Computed values

SnHfO3 in #11 was studied in PBEsol, where its static k value equals 19.
Rb2TiBrCl5 in I4mm was studied in r²SCAN, where its static k value equals 7.
Ba2CdC3N6 in #12 was studied in PBEsol, where its static k value equals 11.
Within PBEsol, NaInSnO4 in #82 (in the NaInGeO4 lattice) is found to have a static k value of 7.